Crystal; Case; Theory; Remark; Thermochemical threshold energy at 0 K [eV]
the gas-phase dissociative electron attachment e⁻ + LaH(tBu)2 → LaH(tBu) + tBu⁻; -; ωB97M-V//ωB97X-D3(BJ); not checked against measurements; 2.64
gas-phase dissociative electron attachment e⁻ + V(NtBu)F3 → V(NtBu)F2 + F⁻; -; B2GP-PLYP-D3(BJ)//ωB97X-D3(BJ); "not checked against measurements; the double hybrid and the other functionals disagree; spin-contaminated"; 2.84
gas-phase dissociative ionization e⁻ + AsMe2(SiMe3) → AsMe2⁺ + SiMe3 + 2 e⁻; -; CCSD(T)//ωB97X-D3(BJ); not checked against measurements; 10.71
gas-phase dissociative ionization e⁻ + Mn(iPr-amd)2 → Mn(iPr-amd)⁺ + iPr-amd + 2 e⁻; iPr-amd: N,N'-diisopropylacetamidinato; B2GP-PLYP-D3(BJ)//ωB97X-D3(BJ); not checked against measurements; 10.04
gas-phase dissociative ionization e⁻ + YCl3(PMe3) → YCl3⁺ + PMe3 + 2 e⁻; -; B2GP-PLYP-D3(BJ)//ωB97X-D3(BJ); not checked against measurements; 12.22
gas-phase dissociative electron attachment e⁻ + CoCp(CO)(SMe2) → Co(CO)(SMe2) + Cp⁻; -; PBE0-D3(BJ)//ωB97X-D3(BJ); "not checked against measurements; the double hybrid and the other functionals disagree; a ground state's spin is unsure"; 1.30
gas-phase dissociative electron attachment e⁻ + Ti(NMe2)3(O2CH) → Ti(NMe2)2(O2CH)⁻ + NMe2; -; B2GP-PLYP-D3(BJ)//ωB97X-D3(BJ); "not checked against measurements; a ground state's spin is unsure"; 3.18
gas-phase dissociative electron attachment e⁻ + GeF(hmds) → Ge(hmds) + F⁻; hmds: bis(trimethylsilyl)amido; PBE0-D3(BJ)//ωB97X-D3(BJ); not checked against measurements; 2.17
gas-phase dissociative ionization e⁻ + NbF5(NCMe) → NbF4(NCMe)⁺ + F + 2 e⁻; NCMe: acetonitrile; B2GP-PLYP-D3(BJ)//ωB97X-D3(BJ); not checked against measurements; 12.13
gas-phase ion-pair formation e⁻ + VH(NHMe)3 → VH(NHMe)2⁻ + NHMe⁺ (rearranged) + e⁻; -; r²SCAN-D4//ωB97X-D3(BJ); not checked against measurements; 8.87
the gas-phase ion-pair formation e⁻ + Mo(CO)4(py) → Mo(CO)3(py)⁻ + CO⁺ + e⁻; py: pyridine; ωB97M-V//ωB97X-D3(BJ); not checked against measurements; 14.34
gas-phase dissociative ionization e⁻ + PtCpMe3 → PtMe3⁺ + Cp + 2 e⁻; -; PBE0-D3(BJ)//ωB97X-D3(BJ); not checked against measurements; 9.65
gas-phase dissociative ionization e⁻ + Ti(NHMe)(NMe2)3 → Ti(NMe2)3 + NHMe⁺ (rearranged) + 2 e⁻; -; r²SCAN-D4//ωB97X-D3(BJ); not checked against measurements; 9.73
gas-phase dissociative ionization e⁻ + Zr(SiH3)(NMe2)3 → Zr(SiH3)(NMe2)2 + NMe2⁺ (rearranged) + 2 e⁻; -; B2GP-PLYP-D3(BJ)//ωB97X-D3(BJ); not checked against measurements; 9.90
gas-phase dissociative ionization e⁻ + SbH(iPr)2 → Sb(iPr)2⁺ + H + 2 e⁻; -; r²SCAN-D4//ωB97X-D3(BJ); not checked against measurements; 9.85
the gas-phase ion-pair formation e⁻ + ZrCl3(NMe2) → ZrCl2(NMe2)⁺ + Cl⁻ + e⁻; -; CCSD(T)//ωB97X-D3(BJ); not checked against measurements; 8.29
gas-phase dissociative ionization e⁻ + CoCp(C2Me2)(CO) → Co(C2Me2)(CO)⁺ + Cp + 2 e⁻; C2Me2: 2-butyne; B2GP-PLYP-D3(BJ)//ωB97X-D3(BJ); not checked against measurements; 10.17
gas-phase dissociative electron attachment e⁻ + SiMe3(hfac) → SiMe2(hfac) + CH3⁻; hfac: hexafluoroacetylacetonato; ωB97M-V//ωB97X-D3(BJ); not checked against measurements; 1.48
the gas-phase dissociative ionization e⁻ + Si(NMe2) → Si + NMe2⁺ (rearranged) + 2 e⁻; -; PBE0-D3(BJ)//ωB97X-D3(BJ); not checked against measurements; 9.75
gas-phase dissociative ionization e⁻ + PMe2(tBu) → PMe(tBu) + CH3⁺ + 2 e⁻; -; r²SCAN-D4//ωB97X-D3(BJ); not checked against measurements; 12.97
gas-phase electron-impact dissociative ionization BCl2(NiPr2) + e⁻ → NiPr2⁺ (rearranged) + BCl2 + 2e⁻; -; PBE0-D3(BJ)//ωB97X-D3(BJ); not checked against measurements; 9.68
gas-phase dissociative ionization e⁻ + Mn(OH)(hfac) → Mn(hfac) + OH⁺ + 2 e⁻; hfac: hexafluoroacetylacetonato; ωB97M-V//ωB97X-D3(BJ); not checked against measurements; 17.36
gas-phase ion-pair formation e⁻ + W(CO)4(PMe3) → W(CO)3(PMe3)⁻ + CO⁺ + e⁻; -; ωB97M-V//ωB97X-D3(BJ); not checked against measurements; 14.88
gas-phase ion-pair formation e⁻ + BCl2(dmp) → BCl2⁻ + dmp⁺ (rearranged) + e⁻; dmp: 3-dimethylaminopropyl; CCSD(T)//ωB97X-D3(BJ); not checked against measurements; 8.98